Simulation summary

Within the RPA on parting layers (on PBEsol's orbitals, with r²SCAN+rVV10's spacing and relaxation), NaSnP (P3m1) is found to have a RPA interlayer binding energy of 64.0 meV Å⁻².